Crystal	Symmetry	Method	Remark	Result
MgF2 (100) (P42/mnm) on AlGaAs2 (001) (P-4m2) [zincblende (100)]	-	r²SCAN+rVV10	-	work of separation 0.205 J/m²; shortest distance across 2.30 Å; interface dipole -0.165 eV
RuAl (111) (Pm-3m) on Bi2Te2Se (0001) (R-3m)	-	r²SCAN+rVV10	this method failed a lab check: work of separation	work of separation 2.63 J/m²
AlHf4N3	P63/mmc	DFT (r2SCAN)	-	density 11.94 g/cm³; energy above competing phases 21 meV/atom; cohesive energy 6.97 eV/atom; states at Fermi level 0.23 per eV per atom
ZrGe2 (010) (Cmcm) on HfS3 (001) (P21/m)	-	r²SCAN+rVV10	-	shortest distance across 2.60 Å; interface dipole -0.288 eV
2D heterostructure MoSi2N4/MoTe2	-	r²SCAN+rVV10 with HSE06 band edges	this method failed a lab check: barrier for holes	hole barrier from the lower sheet into the upper 0.954 eV
Al0.5625Ga0.4375As/Al0.875Ga0.125As on GaAs(001)	-	HSE06 + spin-orbit coupling	-	electron barrier from the first layer into the second -0.173 eV; hole barrier from the first layer into the second 0.182 eV; calculated first layer's gap 1.96 eV; calculated second layer's gap 1.96 eV
NbTi on amorphous HfSiO4	-	DFT (r2SCAN)	a learned potential made the glass; this method failed a lab check: effective work function on HfO₂	effective work function 4.02 eV
film of Ni on BP (001)	-	DFT (r2SCAN)	-	interface energy 1.14 J/m²
ScAuSn (110) (F-43m) on RbLuO2 (10-11) (R-3m)	-	r²SCAN+rVV10	-	work of separation 1.06 J/m²; shortest distance across 1.97 Å; interface dipole 4.39 eV
2D heterostructure BiTeBr/HgI2	-	HSE06 with r²SCAN's spin-orbit shift	-	calculated lower sheet's gap 2.56 eV; calculated upper sheet's gap 1.41 eV
SrZrO3/PbSnO3 heterojunction, (001) orientation, at the in-plane lattice constant of SrZrO3	-	a dielectric-dependent hybrid + spin-orbit coupling	-	hole barrier from the first layer into the second -0.980 eV; calculated first layer's gap 5.93 eV; calculated second layer's gap 3.03 eV
MoSi2 (001) (I4/mmm) on HfZrO4 (001) (P-1) [baddeleyite (001)], lattice match 2	-	r²SCAN+rVV10	this method failed a lab check: work of separation	work of separation 1.59 J/m²
1L-MoS2 supported on graphite	-	r²SCAN+rVV10	-	unrelaxed work of separation 0.337 J/m²; spacing 3.39 Å; work function of the contact 4.32 eV; change of vacuum level on adding the sheet 0.271 eV
SrO (100) (Fm-3m) on CaMoO4 (001) (I41/a)	-	r²SCAN+rVV10	-	work of separation 0.597 J/m²; shortest distance across 2.62 Å; interface dipole -0.359 eV
Rh2P (100) (Fm-3m)/Sb2Se3 (100) (Pnma) stack	-	r²SCAN+rVV10 with HSE06 band edges	this method failed a lab check: a barrier's change between two metals on one substrate	electron barrier 0.474 eV; hole barrier 0.867 eV
PtSe2 (0001) (P-3m1) on InVO4 (010) (Cmcm)	-	r²SCAN+rVV10	-	shortest distance across 2.92 Å; interface dipole -1.62 eV